Calculated properties

1. monoclinic GeSiO₄ (P2₁/c), V(O)× defect (next to 1 Ge and 2 Si), vs. pure elements, 36 atoms/cell: SevenNet-l3i5 (machine-learned potential) formation enthalpy 4.9 eV
2. rhombohedral Ga₃Al₄P₇ (R3m), V(Ga)× defect (site 2 of 3), vs. pure elements, 42 atoms/cell: DFT-LDA (remark: doubtful: it includes the strain energy of another functional's geometry) formation enthalpy 4.7 eV
3. rhombohedral Ga₃AlP₃As (R3m), V(Ga)× defect (site 2 of 3), vs. pure elements, 32 atoms/cell: DFT (PBEsol) formation enthalpy 3.2 eV
4. hexagonal NbMo₃S₈ (P6̄m2), V(S)× defect (site 1 of 4), vs. pure elements, 36 atoms/cell: PBE+D3(BJ) formation enthalpy 3.3 eV
5. chalcopyrite magnesium silicon arsenide (I4̄2d), Mg(Si)× defect, vs. pure elements, 32 atoms/cell: SevenNet-l3i5 (machine-learned potential) formation enthalpy -0.3 eV
6. monoclinic barium titanium trisulfide (Pm), Baᵢ× defect, vs. pure elements, 30 atoms/cell: SevenNet-l3i5+D3(BJ) (machine-learned potential) (remark: doubtful) formation enthalpy -0.7 eV
7. Cd3SeTe2 (C2), neutral Te-on-Cd antisite (next to 2 Se and 2 Te), 24-atom cell, from the pure elements: DFT (PBEsol) formation enthalpy 1.7 eV
8. WSeTe (P63mc), neutral W vacancy, 24-atom cell, from the pure elements: r2SCAN+D3(BJ) formation enthalpy 3.3 eV
9. monoclinic Nb₂Mo₂Se₅Te₃ (Pm), V(Mo)× defect (site 1 of 2), vs. pure elements, 24 atoms/cell: PBE+D3(BJ) formation enthalpy 3.7 eV
10. Ge2STe (Cm), neutral Ge vacancy (6-fold site), 36-atom cell, from the pure elements: DFT (PBEsol) (remark: doubtful: it includes the strain energy of another functional's geometry) formation enthalpy 0.9 eV
11. rhombohedral Cd₄S₂SeTe (R3m), Se(S)× defect (site 2 of 2), vs. pure elements, 32 atoms/cell: WC (remark: doubtful: it includes the strain energy of another functional's geometry) formation enthalpy 0.2 eV
12. tungsten(IV) sulfide, W(S)× defect in a sheet, 36-site supercell, μ_S at the S-rich limit: DFT (PBE) formation enthalpy 9.2 eV